{"formula": "Re2TaTi", "sg": "Fm-3m", "xc": "PET-MAD-S 1.6 (machine-learned potential)", "volume per atom [Å³ per atom]": 15.7}